{"compound": "copper zinc oxide CuZnO₂", "space_group": "P3m1", "method": "revPBE", "remark": "without LO-TO splitting", "top optical phonon [cm-1]": 471}